Calculated properties

Zn2SeS (Cmmm)
functional: a calculation of effective masses (r2SCAN on HSE06's structure, without spin-orbit coupling)
average hole effective mass: 1.17 m₀
electron effective mass for density of states calculations: 0.174 m₀
m*_e along the lightest axis: 0.165 m₀
largest principal value of the conduction-band effective mass tensor: 0.187 m₀
vertical energy gap from the conduction band edge to the next band up: 1.21 eV
m*_DOS,h: 1.607 m₀